First-principles data

r2SCAN+rVV10 gives C8H8Cl3N3O4S2 [P-1] a theoretical electronic band gap of 3.52 eV. r²SCAN gives hexagonal In$_2$Pd$_4$YLa [P$\bar{6}$m2] an ω$_p$ of 4.64 eV, an RMS Fermi velocity of 5.79 ×10⁵ m/s, an interconnect figure of merit ρλ of 14.0 ×10⁻¹⁶ Ω m², a minimum plasma frequency of 3.41 eV, a plasma frequency along the direction where it is highest of 5.15 eV and a ρ × λ (best axis) of 11.7 ×10⁻¹⁶ Ω m². r2SCAN + spin-orbit coupling gives monoclinic LaRbGeSe$_4$ [P2$_1$] a spin splitting of the valence band of 14 meV, a spin-splitting coefficient α$_{VB}$ of 0.19 eV Å and a magnitude of the conduction-band spin splitting of 0.00 meV. r²SCAN predicts that orthorhombic PdSc$_3$C [Imma] has a mean Bader charge on scandium atoms of 1.58 e, a mean Bader charge on palladium atoms of -2.40 e and a mean Bader charge on carbon atoms of -2.34 e. r²SCAN predicts that Li2YbPuF8 [I-4] has a magnitude of the Yb spin magnetic moment with spin-orbit coupling of 0.55 Bohr magnetons, a magnitude of the Pu spin magnetic moment with spin-orbit coupling of 4.00 Bohr magnetons and a net spin moment with SOC of 3.94 μB per formula unit. r²SCAN predicts that Li6ZnO4 [P42/nmc] has a bulk modulus B$_0$ of 95 GPa. r2SCAN+U gives monoclinic NiMg$_2$O$_3$ [C2/m] a magnetic moment per atom of 0.00 μB/atom. r²SCAN gives AlScO$_3$ perovskite a mean Sc Bader volume of 8.2 Å³, a mean Al Bader volume of 3.1 Å³ and a mean O Bader volume of 11.7 Å³.